crystal; space group; case; functional; remark; result; measured
CdO; I4/m, #87; (110) slab, thickness t = 12.8 Å; PBEsol+D3(BJ); -; E_surf 0.68 J m-2; CdO (Fm-3m): mean surface energy = 0.5 J/m² (rough surface enthalpy from heat of dissolution of powder, heat of solution calorimetry)
B₂Mo₅P; Fmmm, #69; S replacing P, substituted fraction x = 1/4; DFT-r2SCAN; -; "lattice parameter a 8.414 Å; lattice parameter b 8.416 Å; lattice parameter c 11.17 Å; ⟨dNN⟩ (dopant site, 10-fold coordination) 2.595 Å; relative change in volume per atom -0.003 %"; -
In₂Sb₄Se₄Te₅; -; Ti replacing Sb (site 2 of 4) in a sheet, substituted fraction x = 1/8; DFT-r2SCAN; doubtful; vacuum work function 4.47 eV; -
In2TeSe; P-6m2; -; rev-vdW-DF2; -; ΔHf -0.37 eV atom⁻¹; -
tetragonal CsO₂; -; (001) slab, thickness t = 10.7 Å; DFT-r2SCAN; -; "mean nearest-neighbour (NN) spacing 1.877 Å; height difference between the highest and lowest nuclei in the film 8.537 Å; separation of the closest pair of atoms 1.344 Å"; -
Mg2La3Al7; R-3m; Zn substituting for Al (7-fold site), 1 in 28; DFT-r2SCAN; -; substitutional energy 0.03 eV; -
SrPbTe2; P-31m; -; DFT-r2SCAN; -; "crystallographic density Dx 6.185 g/cm³; mean nearest-neighbour (NN) spacing 3.327 Å; lattice parameter a 8.034 Å; lattice parameter c 7.925 Å; mean Sr–neighbor distance (6 nearest neighbors) 3.334 Å; mean Pb–neighbor distance (6 nearest neighbors) 3.328 Å"; -
Cu₄Pt₇; P1̄, #2; -; DFT-r2SCAN; -; mean atomic volume 14.1 Å³/atom; -
Cs3IrO4; I4/mmm; Ru substituting for Ir, 1 in 4; DFT-HSE06; doubtful; theoretical widest band gap in the vicinity of the Fermi level 1.374 eV; -
Al₃As₅In₅P₃; Pm, #6; Sb replacing As (site 5 of 5), substituted fraction x = 1/10; TM; doubtful: it includes the strain energy of another functional's geometry; substitutional energy 0.71 eV; -
laurite (RuS₂); -; (110) slab, thickness t = 7.9 Å; HSE06@PBE; -; theoretical minimum direct band gap 0.617 eV; bulk RuS2 (Pa-3): smallest direct gap = 1.85 eV
Ca₂S₄Si; Ama2, #40; neutral Si antisite on the S site (5-fold site), 28-atom supercell; DFT-PBEsol; doubtful; theoretical widest band gap in the vicinity of the Fermi level 0.918 eV; -
BaGeNi; Pnma, #62; -; DFT (LDA); doubtful: it includes the strain energy of another functional's geometry; ΔHf -0.53 eV atom⁻¹; -
Au₇Pd₃; C2/m, #12; -; DFT (LDA); -; DOS near EF (about ±0.4 eV) 0.395 states/eV per atom; -
Ba₃CaSe₂Te₂; Cmmm, #65; -; PET-MAD-S 1.6 (machine-learned potential); -; "transverse wave speed cT in a polycrystalline solid 2.151 km/s; elastic Debye temperature θD 212.2 K"; -
AlMgY; -; (101̄0)-oriented film, ~9 Å thick, outermost Y replaced by Sc; DFT-PBEsol; -; "mean nearest-neighbour (NN) spacing 2.892 Å; z_max − z_min of the atomic positions 7.221 Å; distance from a substituted site to the nearest host atom in the film 2.758 Å"; -
GaGe₂Hf₃Ir₃; P6̄2m, #189; (101̄0) slab, thickness t = 22.5 Å; r2SCAN+D3(BJ)-ATM; -; theoretical energy gap 0.00 eV; -
Ba₆O₈Zr; Fm3̄m, #225; -; SOGGA11; -; ΔHf -2.35 eV atom⁻¹; -
B₂Ca₃IrNi₆; C2/m, #12; Ga replacing B, substituted fraction x = 1/6; vdW-DF-cx; -; DOS near EF (about ±0.4 eV) 0.573 states/eV per atom; -
AlCrCu; P4/nmm, #129; (110) slab, thickness t = 8.3 Å; DFT-r2SCAN; -; E_surf 1.97 J m-2; -
Al₆CoPtRh₄; Amm2, #38; -; HISS; doubtful: it includes the strain energy of another functional's geometry; PtCo₅Al₆–PtRh₅Al₆ mixing energy (Cmmm endmembers as reference) 46.73 meV/atom; -
Bi₃InTe₆; Cmc2₁, #36; neutral Bi vacancy (site 1 of 2), vs. pure elements, 40 atoms/cell; DFT-PBEsol; -; energy of formation 1.54 eV; -
Cu₃O₈Ta₂; P1̄, #2; -; DFT-r2SCAN; not the ground state; elastic Debye temperature θD 404.3 K; -
AgPt₃; P6̄m2, #187; Cu replacing Ag, substituted fraction x = 1/9; DFT-r2SCAN; -; DOS near EF (about ±0.4 eV) 1.029 states/eV per atom; -